DFT results

With r2SCAN+rVV10, we obtain for the reaction W-O + H2S → W-SH + H-O of one molecule with one W-O bond in glassy WO$_3$ (at a representative 1.93 Å W–O bond, attacked W coordinated by 6 O, leaving O by 2 W, W–O–W angle 109°, before adsorption of the molecule) (remark: a learned potential made the glass; its cells are open ones, with large voids) a QTAIM charge of the attacked W center of 3.07 e and an AIM charge on the departing oxygen atom of -1.04 e.